Calculated properties

Ca₂Ni₆P₅ [I4/mmm, No. 139] / r2SCAN meta-GGA / electron–phonon coupling constant λ: 0.35 / percentage of the electron-phonon coupling constant λ from the three lowest branches: 21 % / T_c: 0.10 K / T_c^aniso: 0.19 K / Tc (McMillan): 0.12 K / T_c^AD: 0.12 K
Sr₂SiS₄ [P2₁/m, No. 11] / r2SCAN meta-GGA / slope of ω(P) for the highest-energy phonon: 5.3 cm-1/GPa / mode Grüneisen parameter γ(ω_max): 0.37 / minimum mode Grüneisen parameter for frequencies at or above 50 cm-1: 0.21 / bulk modulus (K): 38 GPa
Ca₂ScSbO₆ [C2/m, No. 12] / r2SCAN meta-GGA / electronic part of the relative permittivity (ε_el): 3.87 / ionic contribution to the dielectric constant: 19.5 / optical refractive index: 1.97 / birefringence Δn: 0.014 / normal-incidence reflectance below the band gap: 0.106 / clamped-ion polarisability: 14.3 Å³ per formula unit
MgV₂O₅ [Cmcm, No. 63], at 600 kelvin / r2SCAN+U / phonon frequency below which 50% of the heat is carried: 69 1/cm / phonon frequency below which 90% of the heat is carried: 529 1/cm